Calculated properties

- ZrO1.45N0.36/molybdenum ditelluride monolayer insulator-semiconductor interface: dielectric-dependent PBE0 (remark: a learned potential made the glass; this method failed its lab check) theoretical energy gap of the insulator 4.139 eV